DFT results

ZrSnS2Se2 (Pm), neutral Li interstitial, 24-atom cell, from the pure elements | PBE+D3(BJ) | E_f -2.54 eV
Mo1 Se4 Ti1 (P-6m2, hexagonal), Sc substituting for Mo, 1/4 substitution | PBE+D3(BJ) | substitution energy E_sub -0.21 eV
O7 Sc1 Si2 Y1 (C2, monoclinic) | PW91 (remark: doubtful: it includes the strain energy of another functional's geometry) | formation energy referenced to the C2/m phases of Sc2Si2O7 and Y2Si2O7 0.655 meV atom⁻¹
4H-Cu (P63/mmc) | PBEsol | DOS near EF (about ±0.4 eV) 0.296 states/eV per atom